Simulation summary

At the HSE06 on r2SCAN+rVV10 geometries level, a free-standing (001) film of 6 cation layers cut from tetragonal (P42/nmc) HfO2 (indexed on a 3.6 × 3.6 × 5.2 Å cell, with 1 HF taken up on each face per 25 Å² cell) (remark: not checked against measurements) shows an energy of the parent bulk crystal relative to the bulk monoclinic (P21/c) phase of 154.7 meV per cation.

According to one-shot HSE06 on r2SCAN+rVV10 orbitals and geometries, a substrate-free Hf$_{0.5}$Zr$_{0.5}$O$_{2}$ film 8 cation layers thick, cut parallel to the (112) plane of the tetragonal P42/nmc crystal (indexed on a 3.6 × 3.6 × 5.2 Å cell, Hf and Zr in alternate planes, with 3 HF taken up on each face per 37 Å² cell) (remark: not checked against measurements) has an energy of the parent bulk crystal relative to the bulk monoclinic (P21/c) phase of 125.9 meV per cation.